DFT results

According to RPA@r2SCAN on r2SCAN+rVV10 geometries, wurtzite-type AlN ((0001) film, +1% biaxial strain, homogeneous polarization switching via the h-BN-like structure) (remark: not checked against measurements) has a ferroelectric switching barrier of 359.3 meV per formula unit.

At the r2SCAN+rVV10 level, pseudomorphic Ag on Zn(0001) (3 monolayers) shows a work function, φ of 4.95 eV, a closest film–substrate contact to Zn, first film layer of 2.88 Å, an average Bader charge of the first-layer atoms of -0.05 e, an abs(ms) per atom in the topmost layer, Hirshfeld partitioning of 0.00 μB and a d-band center of the top layer relative to the Fermi level of -4.80 eV.

At the r2SCAN+rVV10 level, polar orthorhombic (Pca21) ZrO2 with Ta on 12.5% of the cation sites and compensating vacancies on 3.12% of the cation sites (stress-free, one quasi-random Zr27Ta4O64 cell, lowest unconstrained path found for polarization reversal in 32 formula units) shows a volume per cation at the transition state of 33.88 Å^3 and a calculated E_gap (at the transition state) of 4.28 eV.

According to ωB97X-D3(BJ), gaseous PtMe3⁻ (singlet, anion of: trimethylplatinum) has a zero-point vibrational energy (ZPVE) of 2.862 eV.

According to optB88-vdW//r2SCAN+rVV10, the reaction O-H* + Hf(NMe2)4 → O-Hf(NMe2)3* + HNMe2 (Hf(NMe2)4 = tetrakis(dimethylamido)hafnium) at a full inhibitor layer of acetic acid (bound by AcOH + OH* → C2H3O2* + H2O; 3.4 per nm²), less one molecule per cell, on amorphous WO3 with 4.1 × 10¹⁴ OH/cm² (model of W native oxide) (supercell area of 1.46 nm²) (remark: not checked against measurements; may be too low, as electrons probably enter the slab's coarsely sampled conduction band; one patch of a glass that a learned potential made) has an energy change of reaction from isolated reactants to adsorbed products of -2.00 eV.

According to HSE06 hybrid DFT, Y on Si's site in alpha-quartz SiO2 (P3221) (charge 0, spin 1/2, about C1 symmetry, nucleus: Y with 6 O at 2.02 to 2.88 Å, part of the defect, 2.59 Å from the atom with the most spin) (remark: the isotropic part lacks core polarization) has a ⁸⁹Y hyperfine A-tensor eigenvalue of smallest magnitude of 3.14 MHz, an intermediate-magnitude principal value of the ⁸⁹Y hyperfine tensor of 3.21 MHz and an yttrium-89 principal hyperfine coupling of greatest magnitude of 3.24 MHz.

According to optB88-vdW//rev-vdW-DF2, scission of surface-bound CH3NH2 into surface-bound CH3 and NH2 on Ru(10-15) (remark: not checked against measurements) has a reaction energy relative to isolated adsorbed species, without coadsorbate interactions of -0.90 eV.

At the LAK level, H_i in an amorphous-SiO2 stack bounded by Ru(0001) electrodes, with 1.1 more O atoms per nm² (9.7 Å off the electrode's outermost plane at interface 1, located in a-SiO2, 10.5×10¹³ per cm²) (remark: one site in one model; a lone defect's would differ; only one void was searched; not checked against measurements) shows an E_f at the electrode's EF (H2 molecule reference) of 1.82 eV.

At the rev-vdW-DF2 level, AlH2(N(CH3)3)* on Rh(111) (remark: this method missed its lab check) shows a ΔEf [Al(s), CH4(g), NH3(g), H2(g) reference] of -0.99 eV.

According to HSE06 ΔSCF, a Si atom (bonded to 4 O at 1.60 to 1.62 Å; 5.6 Å into the amorphous SiO2 from the interface) (the lower in binding energy of 2 such) in a stack of SiO2/Si(001) (remark: atoms' shifts narrowly missed their lab check; one small model of the interface; the frozen core made Si's shifts 12% too large in test molecules; includes this model's interface dipole) has an EB − ⟨EB⟩ for Si 2p (average taken inside the Si layer) of 3.94 eV.

According to r2SCAN meta-GGA, V_Al in Al3Li (Pm-3m, #221) (remark: not checked against measurements; its lowest form is Li vacancy plus Li on Al's site) has a pairing energy (positive = bound) for Li vacancy and Li on Al's site of -0.01 eV.

At the DFT (PBEsol) level, orthorhombic Pca2_1 HfO2 with La and Sc on 6.25% and 6.25% of the cation sites and compensating V_O on 3.12% of the O sites (zero external stress, one special quasi-random Hf28La2Sc2O62 cell, domain-wall-free switching with interchange of the spacer and polar layers) (remark: the same calculation in r2SCAN+rVV10 missed its lab check; real films switch at far lower fields) shows an intrinsic coercive field from the maximum slope of the switching path, forward of 11.8 MV/cm and a homogeneous-switching coercive field from the path's steepest slope, backward of 10.0 MV/cm.

According to rev-vdW-DF2, the reaction Ni(dmap)2(g) + 4 SiH2I2(g) → NiSi2(s) + 2 CH3N(CH3)CH2C(CH3)O(g) + 2 SiI4(g) + 5 H2(g) (dmap: 1-dimethylamino-2-propoxide) (remark: this method missed its lab check, putting depositions too far uphill) has a ΔEel for the reaction of -0.40 eV, a free energy of reaction, ΔGr, at 200 °C and a partial pressure of 1 bar for each gas of -3.35 eV, a free energy of reaction, ΔGr, at 300 °C and a partial pressure of 1 bar for each gas of -3.87 eV and a free energy of reaction, ΔGr, at 400 °C and a partial pressure of 1 bar for each gas of -4.40 eV.

According to ωB97M-V/SMD//B3LYP-D4 with 12 explicit outer waters plus a DLPNO-CCSD(T) correction found without them, the complexation reaction [Bi(NH3)2(H2O)6]³⁺ + NH3 = [Bi(NH3)3(H2O)3]³⁺ + 3 H2O in water (remark: the same calculation in ωB97M-V/SMD missed its lab check; the method's mean absolute error on like measurements is 2.3 log units) has a log10 K_assoc at T = 25 °C of 1.9.

At the r2SCAN-D4//ωB97X-D3(BJ) level, the gas-phase dissociation GaH2(OSiMe3) → GaH(OSiMe3) + H (remark: not checked against measurements) shows a 0 K bond dissociation energy of 3.20 eV.

According to harmonic transition-state theory on rev-vdW-DF2, the surface reaction SiHF* → SiF* + H* on the Si-terminated PtSi(011) surface (axes b < a < c) (remark: this method missed its lab check on barriers; the barrier may be too low, as DFT didn't follow the whole path) has a decadic logarithm of the forward rate coefficient in s⁻¹ at 200 °C of 8.7, a decadic logarithm of the forward rate coefficient in s⁻¹ at 300 °C of 9.5, a decadic logarithm of the forward rate coefficient in s⁻¹ at 400 °C of 10.0 and a 300 °C reverse rate constant per site at unit coverages, log10(k/s⁻¹) of 5.7.